r2SCAN+SOC + Boltzmann transport with a constant mean free path run on TiPtSi [#62], r²SCAN geometry, b < a < c setting (remark: not checked against measurements) finished: transverse ordinary magnetoresistance Δρ/ρ_0 (three-axis mean, B × mean free path = 100 T·nm) = 4.3 %, transverse ordinary magnetoresistance Δρ/ρ_0 (three-axis mean, B × mean free path = 1000 T·nm) = 180 %, orbital magnetoresistance with field parallel to current (average of three axes, B times mean free path = 100 T nm) = 0.80 %, orbital magnetoresistance with field parallel to current (average of three axes, B times mean free path = 1000 T nm) = 13 %
HSE06 + Boltzmann transport with a constant mean free path run on TlCu2Te2 [#139], r2SCAN-relaxed structure (remark: not checked against measurements) finished: transverse ordinary magnetoresistance Δρ/ρ_0 (three-axis mean, B × mean free path = 100 T·nm) = 1.1 %, transverse ordinary magnetoresistance Δρ/ρ_0 (three-axis mean, B × mean free path = 1000 T·nm) = 43 %, orbital magnetoresistance with field parallel to current (average of three axes, B times mean free path = 100 T nm) = 0.79 %, orbital magnetoresistance with field parallel to current (average of three axes, B times mean free path = 1000 T nm) = 26 %
HSE06 + Boltzmann transport with a constant mean free path run on KAu4In2 [#140], r2SCAN-relaxed structure (remark: not checked against measurements) finished: transverse ordinary magnetoresistance Δρ/ρ_0 (three-axis mean, B × mean free path = 100 T·nm) = 7.2 %, transverse ordinary magnetoresistance Δρ/ρ_0 (three-axis mean, B × mean free path = 1000 T·nm) = 110 %, orbital magnetoresistance with field parallel to current (average of three axes, B times mean free path = 100 T nm) = 4.1 %, orbital magnetoresistance with field parallel to current (average of three axes, B times mean free path = 1000 T nm) = 44 %
LAK + Boltzmann transport with a constant mean free path run on B2 LuRh, r2SCAN-relaxed structure (remark: not checked against measurements) finished: transverse ordinary magnetoresistance Δρ/ρ_0 (three-axis mean, B × mean free path = 100 T·nm) = 3.5 %, transverse ordinary magnetoresistance Δρ/ρ_0 (three-axis mean, B × mean free path = 1000 T·nm) = 66 %, orbital magnetoresistance with field parallel to current (average of three axes, B times mean free path = 100 T nm) = 0.30 %, orbital magnetoresistance with field parallel to current (average of three axes, B times mean free path = 1000 T nm) = 3.6 %
HSE06 + Boltzmann transport with a constant mean free path run on YAuAl [#62], r²SCAN geometry, b < a < c setting (remark: not checked against measurements) finished: transverse ordinary magnetoresistance Δρ/ρ_0 (three-axis mean, B × mean free path = 100 T·nm) = 2.2 %, transverse ordinary magnetoresistance Δρ/ρ_0 (three-axis mean, B × mean free path = 1000 T·nm) = 50 %, orbital magnetoresistance with field parallel to current (average of three axes, B times mean free path = 100 T nm) = 1.3 %, orbital magnetoresistance with field parallel to current (average of three axes, B times mean free path = 1000 T nm) = 25 %
HSE06 + Boltzmann transport with a constant mean free path run on Pd5In3 [Pbam], r2SCAN structure, axes c < a < b (remark: not checked against measurements) finished: transverse ordinary magnetoresistance Δρ/ρ_0 (three-axis mean, B × mean free path = 100 T·nm) = 4.8 %, transverse ordinary magnetoresistance Δρ/ρ_0 (three-axis mean, B × mean free path = 1000 T·nm) = 78 %, orbital magnetoresistance with field parallel to current (average of three axes, B times mean free path = 100 T nm) = 3.6 %, orbital magnetoresistance with field parallel to current (average of three axes, B times mean free path = 1000 T nm) = 38 %
HSE06 + Boltzmann transport with a constant mean free path run on Zr5ZnSn3 [#193], r2SCAN-relaxed structure (remark: not checked against measurements) finished: transverse ordinary magnetoresistance Δρ/ρ_0 (three-axis mean, B × mean free path = 100 T·nm) = 3.2 %, transverse ordinary magnetoresistance Δρ/ρ_0 (three-axis mean, B × mean free path = 1000 T·nm) = 78 %, orbital magnetoresistance with field parallel to current (average of three axes, B times mean free path = 100 T nm) = 1.8 %, orbital magnetoresistance with field parallel to current (average of three axes, B times mean free path = 1000 T nm) = 31 %
PBEsol + Boltzmann transport with a constant mean free path run on cubic perovskite BaNbO3, r2SCAN-relaxed structure (remark: not checked against measurements) finished: transverse ordinary magnetoresistance Δρ/ρ_0 (three-axis mean, B × mean free path = 100 T·nm) = 0.38 %, transverse ordinary magnetoresistance Δρ/ρ_0 (three-axis mean, B × mean free path = 1000 T·nm) = 13 %, orbital magnetoresistance with field parallel to current (average of three axes, B times mean free path = 100 T nm) = 0.14 %, orbital magnetoresistance with field parallel to current (average of three axes, B times mean free path = 1000 T nm) = 2.0 %
r2SCAN + Boltzmann transport with a constant mean free path run on Ti2Pd3 [#63], r2SCAN-optimized geometry, lattice parameters a > b > c (remark: not checked against measurements) finished: transverse ordinary magnetoresistance Δρ/ρ_0 (three-axis mean, B × mean free path = 100 T·nm) = 3.3 %, transverse ordinary magnetoresistance Δρ/ρ_0 (three-axis mean, B × mean free path = 1000 T·nm) = 75 %, orbital magnetoresistance with field parallel to current (average of three axes, B times mean free path = 100 T nm) = 1.8 %, orbital magnetoresistance with field parallel to current (average of three axes, B times mean free path = 1000 T nm) = 30 %
LAK + Boltzmann transport with a constant mean free path run on half-Heusler MgCuSn, r2SCAN-relaxed structure (remark: not checked against measurements) finished: transverse ordinary magnetoresistance Δρ/ρ_0 (three-axis mean, B × mean free path = 100 T·nm) = 0.77 %, transverse ordinary magnetoresistance Δρ/ρ_0 (three-axis mean, B × mean free path = 1000 T·nm) = 22 %, orbital magnetoresistance with field parallel to current (average of three axes, B times mean free path = 100 T nm) = 0.79 %, orbital magnetoresistance with field parallel to current (average of three axes, B times mean free path = 1000 T nm) = 18 %
r2SCAN + Boltzmann transport with a constant mean free path run on LuRu3B2 [#191], r2SCAN-relaxed structure (remark: not checked against measurements) finished: transverse ordinary magnetoresistance Δρ/ρ_0 (three-axis mean, B × mean free path = 100 T·nm) = 1.6 %, transverse ordinary magnetoresistance Δρ/ρ_0 (three-axis mean, B × mean free path = 1000 T·nm) = 37 %, orbital magnetoresistance with field parallel to current (average of three axes, B times mean free path = 100 T nm) = 0.86 %, orbital magnetoresistance with field parallel to current (average of three axes, B times mean free path = 1000 T nm) = 16 %
r2SCAN+SOC + Boltzmann transport with a constant mean free path run on Li2AgSn2 [#141], r2SCAN-relaxed structure (remark: not checked against measurements) finished: transverse ordinary magnetoresistance Δρ/ρ_0 (three-axis mean, B × mean free path = 100 T·nm) = 1.4 %, transverse ordinary magnetoresistance Δρ/ρ_0 (three-axis mean, B × mean free path = 1000 T·nm) = 41 %, orbital magnetoresistance with field parallel to current (average of three axes, B times mean free path = 100 T nm) = 0.48 %, orbital magnetoresistance with field parallel to current (average of three axes, B times mean free path = 1000 T nm) = 9.4 %